Computed values

a free-standing (110) film of 6 cation layers cut from rutile (P42/mnm) TiO2, 2×1 cell, bare, doped with 2 Dy for Ti and 1 O vacancy per 38 Å² cell, dopants in the middle layers; r²SCAN+rVV10 (remark: not checked against measurements); solution energy (taking up bixbyite Dy2O3 and giving off rutile TiO2) 0.880 eV per Dy; absolute change on doping in the vacuum-level difference between the two faces 0.68 eV
unsupported (001) nanosheet comprising 6 cationic layers of orthorhombic Pca21-Hf0.5Zr0.5O2, polar axis c, Hf and Zr in alternate planes, 1×2 cell, with 2 × (OH⁻ added on the positive face and H⁺ added on the negative face), doped with 2 Dy for Hf and 1 O vacancy per 53 Å² cell, dopants in the outermost cation layer at the polarization's negative face; r²SCAN on r²SCAN+rVV10 geometries (remark: not checked against measurements; includes a lasting rearrangement of the host); E_sol per Dy (bixbyite Dy2O3 → monoclinic HfO2) -0.362 eV per Dy